A Br atom (in Br2HOSn; bonded to Sn; one of 2 alike) of the adsorbed product of the step O-SnBr3* + H2O → O-SnBr2(OH)* + HBr (earlier: SnBr4 binds at O-H and loses Br as HBr) on amorphous InGaZnO$_{4}$ with 6.9 OH groups/nm² (adsorbate coverage of 0.86 per nm²) was studied in PBEsol ΔSCF on r2SCAN+rVV10 geometries (remark: its lab check passed, but had no case like this; one small patch, and a learned potential made the glass; the surface is metastable, as it has a lower form; the product may have lower forms), where its core-level Br 3d5/2 binding energy (from the vacuum level of the adsorbate-free surface, calibrated to one measured line) equals 73.76 eV.
A Br atom (bonded to Si of the surface) of reacted HBr (split into Br (on Si) and H (on Ge)) on Si$_{0.5}$Ge$_{0.5}$(100)-p(2×2) (clean, asymmetric-dimer model) (adsorbate coverage of 0.82 per nm²) was studied in PBEsol ΔSCF on r2SCAN+rVV10 geometries (remark: its lab check passed, but had no case like this; one random arrangement of the alloy; other products may be lower), where its core-level Br 3d5/2 binding energy (from the vacuum level of the adsorbate-free surface, calibrated to one measured line) equals 74.01 eV.